Q: What does DFT-r2SCAN give for cubic Sr11Al4Sn3 intermetallic (Fm-3m, No. 225)?
A: The N(EF) including spin-orbit coupling is 0.23 per eV per atom.